Simulation summary

| Crystal | Space group | System | Functional | Remark | Result |
|---|---|---|---|---|---|
| NbTaO5 | #11 | - | DFT-PBEsol | - | cell parameter a 3.909 Å; length of lattice vector b 3.829 Å; unit-cell parameter c 12.93 Å; crystallographic density D_x 6.071 g cm⁻³; ⟨d_NN⟩ 1.880 Å; lattice angle β of the conventional cell 90.52 degrees |
| Zn3Mg2O5 | #44 | -1.5% strain applied along the [100] axis | rigid-ion Morse (force field) | - | average volume per atom 11.8 Å^3/atom |
| Co9CrNb2 | #186 | - | DFT-PBE | - | cell parameter a 4.691 Å; unit-cell parameter c 15.35 Å |
| GaInN2 | #186 | 8 GPa | DFT-PBE | doubtful: the gap is so narrow that the bands may be inverted | electron effective mass 0.07 m0 |